Calculated properties

When H-terminated Si(110) (one H per top Si atom) with 0.8 HCl per nm² adsorbed (1.25 nm² cell) is calculated with rev-vdW-DF2//r2SCAN+rVV10 (remark: a rebuilt layer, which a real surface needn't reach; r2SCAN+rVV10 missed its lab check on level shifts), the vacuum level offset between the modified and unmodified surfaces (modified minus unmodified), referenced to the bulk-like region of the slab is 0.20 eV. We ran transition-state theory on r2SCAN+rVV10 on the reaction Ru(tmm)(CO)3 → C7H5O3Ru* + H* (by C-H scission; Ru(tmm)(CO)3 = tricarbonyl(trimethylenemethane)ruthenium) at a full inhibitor layer of acetic acid (bound by AcOH → C2H3O* + O* + ½ H2; 3.9 per nm²), less one molecule per cell, on bare Mo(110) surface (1.54 nm² cell, gas at 10 Pa) (remark: not checked against measurements; assumes that the H is carried off; no path to this product was searched; with estimated vibrations) and found that its lg(r_net / s⁻¹) per site, competing pathways excluded, T = 150 °C is -3.6, its lg(r_net / s⁻¹) per site, competing pathways excluded, T = 250 °C is -3.5 and its lg(r_net / s⁻¹) per site, competing pathways excluded, T = 350 °C is -3.4. We ran HSE06 on r2SCAN+rVV10 geometries on Hf₀.₅Zr₀.₅O₂ + 12.5 at.% Ga + 12.5 at.% Ta (cation basis), orthorhombic Pbca, antipolar (stress-free, one quasi-random Hf12Zr12Ga4Ta4O64 cell) (remark: not checked against measurements) and found that its energy relative to the polar orthorhombic Pca2_1 phase is 27.7 meV per formula unit. We ran transition-state theory on rev-vdW-DF2//r2SCAN+rVV10 on the reaction N-H* + HfCp(NMe2)3 → N-Hf(C5H5)(NMe2)2* + HNMe2 (HfCp(NMe2)3 = (cyclopentadienyl)tris(dimethylamido)hafnium) at a full inhibitor layer of acetylacetone (enol) (bound by Hacac + NH2* → C5H7O2* + NH3; 3.4 per nm²) on amorphous Si₃N₄ surface with 4.3 NH₂ nm⁻² and 4.3 NH nm⁻² (1.16 nm² cell, gas at 10 Pa) (remark: not checked against measurements; from a constrained structure, not a true saddle; its edge-sharing tetrahedra may be unusually reactive; one patch of a glass that a learned potential made; the slab has a lower form; with estimated vibrations) and found that its log10(k/s⁻¹) from the adsorbed state at 250 °C is -63.2.